Compound & Space group & System & Method & Mean atomic volume [A^3/atom] \\
\hline
PtAgCuNi & Pmmm & - & EAM (force field) & 13.4 \\
Sn$_2$Si$_5$Ge & P3m1 & +0.5% [11$\bar{2}$0] uniaxial strain & DFT (r2SCAN) & 23.9 \\
KAlMo$_2$O$_8$ & P$\bar{3}$m1 & 1.5 GPa & DFT (PBEsol) & 15.1 \\
Ge$_3$Si$_5$ & Amm2 & - & DFT (PBEsol) & 21.0 \\